Calculated properties

Compound; Symmetry; Case; Functional; Remark; Result
Si(100)-(2×1), with one Br on each dimer atom; -; "Mo atom (in Cl2MoO2; bonded to 2 O and 2 Cl, and to Br of the surface) of reacted MoO2Cl2 (turned into BrCl2MoO2 (with Br from the slab, on Si)), coverage 0.85 per nm²"; r2SCAN ΔSCF on r2SCAN+rVV10 geometries; "not checked against measurements; other products may be lower; less sure, as electrons probably drifted into a level that the hole pulls down; less sure for a transition metal in a compound"; "Mo 3d5/2 core-electron binding energy shift (ΔCEBE) from Mo attached to 2 O and 2 Cl in an isolated MoO2Cl2 molecule -2.98 eV; screening part of the molybdenum 3d5/2 core-level shift measured from Mo with 2 O and 2 Cl bonded neighbours in MoO2Cl2 vapour -3.53 eV"
the reaction cyclo[CH2CH2CH2CHCHCH]* → chd* + H* on Al/Ru-terminated RuAl(110); -; chd: 1,3-cyclohexadiene; harmonic transition-state theory on rev-vdW-DF2; this method missed its lab check on barriers; "log10 of the rate constant of the forward reaction in s⁻¹ at 200 °C 11.7; log10 of the rate constant of the forward reaction in s⁻¹ at 300 °C 12.0; log10 of the rate constant of the forward reaction in s⁻¹ at 400 °C 12.2; log10 of the reverse reaction rate per site in s⁻¹ at unit coverages and 300 °C 7.6"
monoclinic HfO2; P21/c; Sc on Hf's site next to Zr on Hf's site, charge 0, spin 1/2, about C1 symmetry, nucleus: O with 3 Hf at 2.04 to 2.18 Å, 2.71 Å from the atom with the most spin; DD-PBE0 on HSE06 geometries; -; "a_iso(¹⁷O) -9.96 MHz; ¹⁷O anisotropic HFCC A_aniso (A∥ = A_iso + 2A_aniso) -9.76 MHz; local spin population from Voronoi analysis 0.056 electrons"
reaction NiCp(NO)(g) + Al(CH3)3(g) → NiAl(s) + CpH(g) + CO(g) + 1/2 N2(g) + 2 CH4(g); -; -; ωB97M(2) with measured sublimation enthalpies and rev-vdW-DF2's formation energy of the solid; the same calculation in ωB97M-V missed its lab check; enthalpy of reaction at 298 K -3.01 eV
C2H5* on Rh(111) with C5H5 preadsorbed at 1.9 nm⁻²; -; in-plane cell area 1.57 nm²; r2SCAN+rVV10//rev-vdW-DF2; "the same calculation in rev-vdW-DF2 missed its lab check on clean surfaces; the slab's lower magnetic state isn't used; the clean surface's cell may differ in width"; shift in adsorption energy vs. the clean surface (positive if weaker) 0.06 eV
Si0.5Ge0.5(100)-(2×1), with one Cl on each dimer atom; -; "Si atom (in H8NSi3; bonded to 2 H and N, and to Cl of the surface) of reacted trisilylamine (split into ClH8NSi3 (with Cl from the slab, with no bond to the surface) and H (on Ge)), coverage 0.82 per nm²"; HSE06 ΔSCF on r2SCAN+rVV10 geometries; "its lab check passed, but had no case like this; one random arrangement of the alloy; other products may be lower"; "binding energy Eb of the silicon 2p3/2 level with respect to the vacuum level of the surface without adsorbates (calibrated to one measured line) 107.22 eV; XPS chemical shift of Si 2p3/2 from the substrate component 1.78 eV"
tetragonal BaTiO3; P4mm; Ag on Ti's site; HSE; the perfect host is probably unstable at 0 K; "dNN(Ag–O) at q = +1 1.95 Å; magnitude of the Ag displacement from its lattice site for defect charge +1 0.20 Å; dNN(Ag–O) at q = 0 2.00 Å; magnitude of the Ag displacement from its lattice site for defect charge 0 0.11 Å; dNN(Ag–O) at q = -1 2.01 Å; magnitude of the Ag displacement from its lattice site for defect charge -1 0.13 Å"
amorphous In-Ga-Zn-O (In:Ga:Zn = 1:3:6); -; "O atom (bonded to 2 Ga and 1 Zn; 2.77 Å from the defect) at interstitial H (charge -1; as a hydroxyl; nearest metals Zn at 2.4 Å, Zn at 2.4 Å, Ga at 2.6 Å, In at 2.7 Å and Ga at 3.0 Å)"; r²SCAN; "not checked against measurements; a learned potential made the glass; metals trap two of the electrons, and in HSE06 such forms are almost never as stable as charge +1; includes a lasting rearrangement of the glass; without the cell's charged background, about 0.2 eV higher per unit of positive charge; with the core hole its sign may differ"; "O 1s BE shift (initial state only) vs. mean O BE of the defect-free film 0.11 eV; ΔEB(O 1s, initial state) with respect to the same site in the defect-free cell -0.30 eV"